DFT results

| formula | space group | theory | DFT band gap change on transformation to the chalcopyrite structure [eV] | volumetric change ΔV/V upon conversion to the chalcopyrite-type phase [%] |
|---|---|---|---|---|
| MnCN2 (manganese carbodiimide) | #166 | the relaxation of a second structure type (r2SCAN) | -0.50 | -30.8 |